| Formula | Symmetry | Theory | Mean atomic volume [Å^3/atom] |
|---|---|---|---|
| ordered Zn0.375Cd0.625Te | #1 | PBEsol | 37 |
| BaSrRh2Co2Sn4 | #74 | PET-OMat-S (machine-learned potential) | 22 |
| ScSe5 | #63 | LDA | 24 |
| monoclinic aluminium niobate | #12 | PBEsol | 12 |
| TiSn3O8 | #71 | r2SCAN | 12 |
| Mg2Cd3S2Se3 | Cm | HSE06 | 26 |
| Ag2Sn3Se8 | #12 | PBEsol | 25 |
| TiRu4Si3 | #47 | LDA | 13 |